Calculated properties

1. monoclinic Cs₂Na₂LiBr₅ (C2/m): DFT (PBEsol) (remark: doubtful: the cell and its end members may not have kept one structure) energy relative to the composition-weighted average of Cs₂Li₃Br₅ and Cs₂Na₃Br₅ in their C2/m forms 30.52 meV per atom